Computed values

r2SCAN+rVV10 run on free-standing 4-cation-layer (0001) slab of hexagonal P-3m1 La2O3, 1 NH3 adsorbed per side per 53 Å², (2×2) surface unit cell, indices of the 3.9 × 3.9 × 6.1 Å bulk cell (remark: not checked against measurements) finished: mean metal–ligand bond distance ⟨d⟩ in metal layer 1 numbered from the surface and averaged over the two faces = 2.452 Å, mean metal–ligand bond distance ⟨d⟩ in metal layer 2 numbered from the surface and averaged over the two faces = 2.450 Å
r2SCAN+rVV10 run on free-standing wurtzite (P6_3mc) GaN(10-10) slab with 6 cation layers, bare 2×1 slab (remark: not checked against measurements) finished: mean metal–ligand bond distance ⟨d⟩ in metal layer 1 numbered from the surface and averaged over the two faces = 1.902 Å, mean metal–ligand bond distance ⟨d⟩ in metal layer 2 numbered from the surface and averaged over the two faces = 1.950 Å, mean metal–ligand bond distance ⟨d⟩ in metal layer 3 numbered from the surface and averaged over the two faces = 1.948 Å
r2SCAN+rVV10 run on freestanding HfO2 membrane with (111) faces and 6 cation layers, derived from the polar oIII polymorph (Pca2_1), polarized along c, with OH⁻ and H⁺ bound to the positive and negative surfaces respectively, each at a coverage of 1 per 45 Å² (remark: not checked against measurements) finished: mean nearest-neighbor cation–anion distance in cation layer 1 from the polarization's positive face = 2.135 Å, mean nearest-neighbor cation–anion distance in cation layer 2 from the polarization's positive face = 2.131 Å, mean nearest-neighbor cation–anion distance in cation layer 3 from the polarization's positive face = 2.132 Å, mean nearest-neighbor cation–anion distance in cation layer 4 from the polarization's positive face = 2.131 Å, mean nearest-neighbor cation–anion distance in cation layer 5 from the polarization's positive face = 2.130 Å, mean nearest-neighbor cation–anion distance in cation layer 6 from the polarization's positive face = 2.110 Å